Compound; Symmetry; Case; Method; Remark; Result
(110)-oriented Pd3V2 surface; #139; 7.6 Å film; r2SCAN+D3(BJ)-ATM; doubtful: the run may have ended in a false, metastable or unconverged electronic or spin state; "density of electronic states g(E) within roughly 0.2 eV on either side of the Fermi level 0.856 states/eV per atom; spin polarization near EF 38.44 %; largest atomic spin magnetic moment 2.293 Bohr magnetons"
PtSe3TeTi; #156; -; DFT-r2SCAN; -; density of electronic states g(E) within roughly 0.4 eV on either side of the Fermi level 0.416 states/eV per atom